Computed values

Compound, Symmetry, Case, Theory, Remark, First-peak true compressive stress of the perfect crystal [GPa], Engineering compressive strain at the ideal compressive strength [%]
platinum dialuminide, #225, "fluorite-type structure, in compression along [111], other stresses relaxed", RPBE, not checked against measurements; in r2SCAN an instability sets in before the peak, 25.0, 22